Computed values

- gas-phase dissociative electron attachment e⁻ + NbCl5(PMe3) → NbCl5⁻ + PMe3: r²SCAN-D4//ωB97X-D3(BJ) (remark: not checked against measurements) thermodynamic threshold energy at 0 K -1.69 eV